First-principles data

Task: estimate the revPBE0 result for CdB$_2$SiO$_6$ [R-3, rhombohedral].
Answer: elastic constant C$_{33}$ 189.5 GPa, elastic constant C$_{44}$ 44.02 GPa, Poisson's ratio (Hill) 0.292, polycrystalline longitudinal elastic wave velocity v$_l$ 7.676 km s⁻¹, aggregate shear-wave velocity V$_S$ 4.160 km s⁻¹ and Debye temperature from elastic wave velocities 657.4 K

Q: What does r2SCAN give for Sc$_2$Te [P4/nmm, tetragonal] (remark: doubtful: it relaxed to a cell whose proportions differ from the given one's by over 8%)?
A: The elastic constant C$_{33}$ is 21.96 GPa, the elastic constant C$_{44}$ is 25.08 GPa, the Poisson's ratio (Hill) is 0.180, the polycrystalline longitudinal elastic wave velocity v$_l$ is 3.888 km s⁻¹, the aggregate shear-wave velocity V$_S$ is 2.429 km s⁻¹ and the Debye temperature from elastic wave velocities is 266.5 K.

Task: estimate the PBEsol result for SrNb2Si2C [P4/mmm].
Answer: elastic constant C$_{33}$ 207.4 GPa, elastic constant C$_{44}$ 74.88 GPa, polarization-averaged intraband plasma energy 3.082 eV, in-plane Drude plasma frequency 3.372 eV, Drude plasma frequency for light polarized along c 2.402 eV and directionally averaged resistivity–mean free path product 21.31 10⁻¹⁶ Ω m²

Task: estimate the HSE06 result for BaGa$_3$Si [I4mm, tetragonal].
Answer: elastic constant C$_{33}$ 108.3 GPa, elastic constant C$_{44}$ 53.72 GPa, Poisson's ratio (Hill) 0.228, polycrystalline longitudinal elastic wave velocity v$_l$ 4.367 km s⁻¹, aggregate shear-wave velocity V$_S$ 2.594 km s⁻¹ and Debye temperature from elastic wave velocities 305.2 K

Q: What does HSE06 give for CaPdGeSi$_2$ [I4mm, tetragonal]?
A: The elastic constant C$_{33}$ is 132.9 GPa, the elastic constant C$_{44}$ is 43.27 GPa, the Poisson's ratio (Hill) is 0.350, the polycrystalline longitudinal elastic wave velocity v$_l$ is 5.198 km s⁻¹, the aggregate shear-wave velocity V$_S$ is 2.495 km s⁻¹ and the Debye temperature from elastic wave velocities is 317.1 K.

Q: What does PBEsol give for CaMgSi [P4/nmm, tetragonal]?
A: The elastic constant C$_{33}$ is 92.92 GPa, the elastic constant C$_{44}$ is 37.33 GPa, the Poisson's ratio (Hill) is 0.210, the polycrystalline longitudinal elastic wave velocity v$_l$ is 6.691 km s⁻¹, the aggregate shear-wave velocity V$_S$ is 4.055 km s⁻¹ and the Debye temperature from elastic wave velocities is 470.3 K.

Q: What does PBEsol give for V$_2$Pt$_3$Zn [P4/mmm, tetragonal]?
A: The elastic constant C$_{33}$ is 354.6 GPa, the elastic constant C$_{44}$ is 125.9 GPa, the polarization-averaged intraband plasma energy is 5.083 eV, the in-plane Drude plasma frequency is 5.237 eV, the Drude plasma frequency for light polarized along c is 4.761 eV and the directionally averaged resistivity–mean free path product is 9.759 10⁻¹⁶ Ω m².

Task: estimate the HSE06 result for SrLaAg$_2$Bi$_2$ [P-3m1, trigonal].
Answer: elastic constant C$_{33}$ 47.25 GPa, elastic constant C$_{44}$ 25.04 GPa, Poisson's ratio (Hill) 0.276, polycrystalline longitudinal elastic wave velocity v$_l$ 3.076 km s⁻¹, aggregate shear-wave velocity V$_S$ 1.712 km s⁻¹ and Debye temperature from elastic wave velocities 183.8 K